Simulation summary

crystal & symmetry & case & theory & remark & result \\
\hline
Al$_3$Nb & I4/mmm & N interstitial defect (N$_{i}$), D022 structure & r2SCAN meta-GGA & not checked against measurements & formation energy relative to that of N's most stable site (extreme Al-rich limit, where a native defect costs no energy) 1.31 eV; formation energy relative to that of N's most stable site (extreme Nb-rich limit, where a native defect costs no energy) 0.00 eV; formation energy relative to that of N's most stable site (chemical potentials midway between their two extremes) 0.00 eV \\
W$_2$C & P$\bar{3}$1m & vacancy-mediated Ru diffusion, on W's site, paired with a vacancy of W & PBEsol on r2SCAN geometries & not checked against measurements; activation energies built on it missed their lab check & migration barrier (along [001]) 2.98 eV; upper bound on the migration barrier (in all three dimensions) 3.25 eV; top of the highest hop in which the guest moves (above the lowest guest-vacancy pair) 2.39 eV \\
amorphous In-Ga-Zn-O (In:Ga:Zn = 1:2:1) & - & O atom (bonded to 2 In and 2 Ga; 2.53 Å from the defect) at interstitial H (charge -1; as H on metal; nearest metals Zn at 1.6 Å, Ga at 1.8 Å, In at 3.1 Å, Ga at 3.2 Å and Ga at 3.2 Å) & LAK on r2SCAN geometries & such values missed their lab check; a learned potential made the glass; usually not the lowest form at this charge & quadrupole coupling C_Q of ¹⁷O 3.61 MHz \\
pristine copper (111) substrate & - & Si atom (in CH3Cl2Si; bonded to C and 2 Cl, and to Cu of the surface) of reacted SiMeCl3 (split into CH3Cl2Si (on Cu) and Cl (on Cu)), coverage 1.14 per nm² & PBEsol ΔSCF on r2SCAN+rVV10 geometries & not checked against measurements; other products may be lower & core-level Si 2p3/2 binding-energy shift (relative to Si bonded to C and 3 Cl in gaseous SiMeCl3, after adding the adsorbate-free surface's work function) -3.21 eV \\